Task: estimate the transition-state theory on PBEsol with r2SCAN+rVV10's prefactor result for a single adatom of W on the Cu(100) substrate capped with one pseudomorphic Zn layer (remark: not checked against measurements; the adatom is metastable, as it's lower once it enters or rearranges the surface; functionals disagree on its spin; the added element's arrangement is assumed; the prefactor is assumed, and may be tenfold off).
Answer: Γ_ex per path for adatom exchange with a surface atom at 25 °C 7.8e+09 s⁻¹, Γ_ex per path for adatom exchange with a surface atom at 100 °C 2.4e+10 s⁻¹ and Γ_ex per path for adatom exchange with a surface atom at 250 °C 8.6e+10 s⁻¹